DFT results

TiN(111), with a full layer of O in the places of the next N, and H on one O in three, surface Ti atom (bonded to 3 O, and to F of the adsorbate; 0.6 Å above the adsorbate-free surface's top heavy atom) beside adsorbed atomic F, coverage 1.08 per nm²
functional: PBEsol ΔSCF on r²SCAN+rVV10 geometries
remark: its lab check passed, but had no case like this; an idealized termination; a bond of the surface opens
core-level Ti 2p3/2 binding-energy shift (relative to the substrate's own line): 1.16 eV

TiSi$_{2}$(001) (Strukturbericht C54, clean surface), Ti atom (in Cl3Ti; bonded to 3 Cl, and to 2 Si and 2 Ti of the surface) of reacted TiCl4 (split into Cl3Ti (on Si and Ti) and Cl (on Ti)), coverage 0.64 per nm²
functional: r²SCAN ΔSCF on r²SCAN+rVV10 geometries
remark: not checked against measurements; the thin slab distorts; the surface is metastable, as it has a lower form; other products may be lower; less sure for a transition metal in a compound
core-level Ti 2p3/2 binding-energy shift (relative to Ti bonded to 4 Cl in gaseous TiCl4, after adding the adsorbate-free surface's work function): -6.79 eV
initial-state part of the Ti 2p3/2 shift (relative to Ti bonded to 4 Cl in gaseous TiCl4, after adding the adsorbate-free surface's work function): -3.16 eV
final-state (screening) part of the Ti 2p3/2 shift (relative to Ti bonded to 4 Cl in gaseous TiCl4, after adding the adsorbate-free surface's work function): -3.63 eV